First-principles data

We ran DFT-r2SCAN on a sheet of Cd4IBr5Cl2 (remark: doubtful: the cell and its end members may not have kept one structure) and found that its enthalpy of mixing from the two-dimensional end members Cd2I3Cl and Cd2Br3Cl of the same structure type is 0.747 meV/atom.